According to DFT (PBE), w-boron nitride ((10-10) biaxial strain, ε = -3%) has a lowest optical phonon at the zone centre (negative if imaginary) of 473.5 cm⁻¹.

At the DFT (PBE) level, B2 NiAl (ε_biax = +4.5% in the (111) plane, all other strains zero) shows a lowest optical phonon at the zone centre (negative if imaginary) of 218.9 cm⁻¹.

At the PBE+D3(BJ) level, copper gallium sulfide (P4/mmm, tetragonal) (-1.6% [001] uniaxial strain) shows a lowest optical phonon at the zone centre (negative if imaginary) of 62.22 cm⁻¹.

According to DFT-LDA, a two-dimensional (2D) nanosheet of indium monosulfide has a lowest optical phonon at the zone centre (negative if imaginary) of 40.85 cm⁻¹.

At the PET-OMat-S (machine-learned potential) level, PdNiSi2 (P21/m) shows a lowest optical phonon at the zone centre (negative if imaginary) of 96.12 cm⁻¹.

At the PET-OMat-S (machine-learned potential) level, Ca3Cd (Fm-3m) shows a lowest optical phonon at the zone centre (negative if imaginary) of 55.16 cm⁻¹.

According to DFT (PBEsol), magnesium sulfide (P6_3mc, hexagonal) ((0001) biaxial strain, ε = +2%) has a lowest optical phonon at the zone centre (negative if imaginary) of 36.14 cm⁻¹, a mean electronic relative permittivity of 4.150, a long-wavelength refractive index (mean over directions) of 2.037 and a birefringence (extraordinary less ordinary index) of 0.002. In experiments on unstrained MgS (B1, Fm-3m), the refractive index is 2.271 (at 589 nm). In experiments on unstrained MgS (rock salt, Fm-3m), the electronic permittivity is 5.1.

According to MACE-MPA-0 (machine-learned potential), HfCuPbO4 (I4mm, tetragonal) has a lowest optical phonon at the zone centre (negative if imaginary) of 47.46 cm⁻¹.

According to PET-OMat-S (machine-learned potential), CdAg6Li (P4/mmm, tetragonal) has a lowest optical phonon at the zone centre (negative if imaginary) of 67.70 cm⁻¹.

At the PET-MAD-S 1.6 (machine-learned potential) level, Al2NbTi (P3m1, trigonal) shows a lowest optical phonon at the zone centre (negative if imaginary) of -37.33 cm⁻¹.

According to SevenNet-0 (machine-learned potential), ZrAl2Ba3O8 (Cm, monoclinic) has a lowest optical phonon at the zone centre (negative if imaginary) of -48.65 cm⁻¹.

According to PET-OMat-S (machine-learned potential), CsBaSb4 (Pm) has a lowest optical phonon at the zone centre (negative if imaginary) of 35.88 cm⁻¹.

At the DFT (PBEsol) level, lanthanum yttrium oxide (P3m1, trigonal) (ε_biax = +3% in the (0001) plane, all other strains zero) shows a lowest optical phonon at the zone centre (negative if imaginary) of 110.0 cm⁻¹, a mean electronic relative permittivity of 4.685, a long-wavelength refractive index (mean over directions) of 2.165 and a birefringence (extraordinary less ordinary index) of -0.025.

According to PET-MAD-S 1.6 (machine-learned potential), Ag3LaSi2 (P6/mmm, hexagonal) has a lowest optical phonon at the zone centre (negative if imaginary) of -57.72 cm⁻¹.

According to MACE-MPA-0+D3(BJ) (machine-learned potential), ZnCdSSe (R3m, rhombohedral) has a lowest optical phonon at the zone centre (negative if imaginary) of 45.68 cm⁻¹.

According to DFT (PBE), ZrSiC2 (P6_3mc, hexagonal) has a lowest optical phonon at the zone centre (negative if imaginary) of 15.36 cm⁻¹.

At the PET-OMAD-S (machine-learned potential) level, Zn3Na2Te4 (P-43m, cubic) shows a lowest optical phonon at the zone centre (negative if imaginary) of 52.12 cm⁻¹.

At the PET-OMat-S (machine-learned potential) level, Pb2BiTaS6 (C2/m) shows a lowest optical phonon at the zone centre (negative if imaginary) of -75.03 cm⁻¹.

According to DFT (PBEsol), B3 aluminum phosphide ((110) biaxial strain, ε = +1%) has a lowest optical phonon at the zone centre (negative if imaginary) of 424.3 cm⁻¹, a mean electronic relative permittivity of 8.349 and a long-wavelength refractive index (mean over directions) of 2.889. Experiment gives unstrained AlP (F-43m) an electronic permittivity of 7.5 (300 K). Experiment gives unstrained AlP (zincblende, F-43m) a refractive index of 3 (at 500 nm).

According to PET-MAD-S 1.6 (machine-learned potential), Al2GaAs3 (Imm2, orthorhombic) has a lowest optical phonon at the zone centre (negative if imaginary) of 88.50 cm⁻¹.

According to rigid-ion Morse (force field), zirconium titanate (C2/m, monoclinic) has a lowest optical phonon at the zone centre (negative if imaginary) of 113.7 cm⁻¹.

According to MACE-MPA-0 (machine-learned potential), Sn2SrAs2 (R-3m, rhombohedral) has a lowest optical phonon at the zone centre (negative if imaginary) of 56.05 cm⁻¹.

According to SevenNet-l3i5 (machine-learned potential), Zn2MgO3 (I-4m2, tetragonal) ((001) biaxial strain, ε = -2.4%) has a lowest optical phonon at the zone centre (negative if imaginary) of 111.4 cm⁻¹.

At the r2SCAN meta-GGA level, trititanium aluminide (P6_3/mmc, hexagonal) (strained +3.6% in shear between [0001] and [1-100]) shows a lowest optical phonon at the zone centre (negative if imaginary) of 154.2 cm⁻¹.